alpha-SnS (space group Pnma), (010) surface, 8.0 Å film | optB88-vdW | ionisation energy: 5.05 eV; vs measured: SnS (Pnma): ionisation energy 4.71 eV (single crystal, 300 K, XPS)